Computed values

We ran HSE06 + transition-state theory with a kT/h prefactor on a Ge dangling bond backed by two Si and one Ge near the interface of SiO₂ on relaxed Si₀.₅Ge₀.₅(001) (0.5 Å into the Si0.5Ge0.5 from interface 2, total charge 0, reaction: Ge-H + H2O → Ge-OH + H2) (remark: one path at one site in one model; not checked against measurements) and found that its log10 of the ZPE-corrected forward rate constant in s⁻¹ at 125 °C is -13.6 and its log10 of the ZPE-corrected forward rate constant in s⁻¹ at 400 °C is -2.6.

We ran r2SCAN + transition-state theory with a kT/h prefactor on a regular bond between Si and N near the interface of nitrided SiO₂/Si(001) (0.0 Å into the amorphous SiO2 from interface 2, total charge 0, reaction: Si-N + H2 → Si-H + H-N) (remark: one path at one site in one model; not checked against measurements) and found that its log10 of the ZPE-corrected forward rate constant in s⁻¹ at 125 °C is -8.4, its log10 of the ZPE-corrected forward rate constant in s⁻¹ at 400 °C is 0.5, its log10 of the backward rate constant in s⁻¹, including ZPE correction, at 125 °C is 0.5 and its log10 of the backward rate constant in s⁻¹, including ZPE correction, at 400 °C is 5.8.